Computed values

[DFT (LDA)] ScSbSe(110) surface (space group P4/nmm), 8.0 Å thick film: work function = 4.06 eV
[hybrid DFT (HSE06)] Cd3ZnS3Te (space group P3m1), (11-20) surface, 4.1 Å film: ⟨dNN⟩ = 2.427 Å, film thickness (nucleus to nucleus) = 3.284 Å, shortest interatomic contact = 2.265 Å